First-principles data

Task: estimate the DFT (PBEsol) result for orthorhombic Pd5Al3 in Cmmm.
Answer: bulk elastic modulus 178 GPa

Task: estimate the WC result for trigonal CaInAlGe2 in P3m1.
Answer: electronic DOS in a window of about ±0.2 eV centered on the Fermi energy 0.128 states/eV per atom

Q: What does DFT (PBEsol) give for BaAuNiGa in R3m?
A: The elastic stiffness constant C13 is 26.13 GPa, the elastic stiffness constant C33 is 77.41 GPa, the elastic stiffness constant C44 is 8.03 GPa, the directionally averaged bare plasma frequency is 4.124 eV, the basal-plane Drude plasma energy ħω_p is 4.720 eV and the Drude plasma energy ħω_p along the c axis is 2.540 eV.

Task: estimate the LAK result for trigonal NaSnP in P3m1.
Answer: volume 26.6 Å³ per atom

Q: What does DFT (PBEsol) give for tetragonal Ti2VB2 in P4/mbm?
A: The lowest optical phonon frequency at Γ (imaginary shown as negative) is 207.8 cm⁻¹, the phonon-limited basal-plane resistivity at 300 K is 27.71 micro-ohm cm, the e-ph resistivity at 300 K (I ∥ c) is 17.93 micro-ohm cm, the electron-phonon coupling constant λ is 0.467 and the electron mean free path λ (300 K) is 3.827 nm.

Task: estimate the vdW-DF3-opt1 result for TaF4 in I4/mmm (-1% biaxial strain in the (001) plane).
Answer: volume 12.5 Å³ per atom

Task: estimate the DFT (PBEsol) result for tetragonal La3Si2N3O4 in I-4m2.
Answer: formation energy from the elements -2.33 eV atom⁻¹

Q: What does r2SCAN meta-GGA give for cubic MoFeCoPb in F-43m?
A: The electronic DOS in a window of about ±0.2 eV centered on the Fermi energy is 0.898 states/eV per atom, the ⟨vF⟩ is 2.049 10⁵ m/s, the spin polarization ratio near the Fermi energy is 62.00 % and the highest spin magnetic moment among all atomic sites is 1.758 μ_B.